DFT results

| crystal | symmetry | system | method | remark | result |
|---|---|---|---|---|---|
| MoTiSe4 | Cm | two-dimensional structure, 2-layer | rVV10 | - | density of states within about 0.2 eV of the Fermi level 0.631 states/eV per atom |
| SrGeV2O8 | P-3 | neutral Va_V center, 36-atom cell, μi = μi(pure element) | vdW-DF-cx | doubtful: it includes the strain energy of another functional's geometry | formation energy 11.53 eV |